Computed values

## VSn2TaTe2Se6 (Pm)
PBEsol+DMFT results
largest paramagnetic-state d-shell local moment at long times: 1.558 μB
highest instantaneous on-site magnetic moment of the d electrons: 2.268 μB
mass enhancement factor: 1.870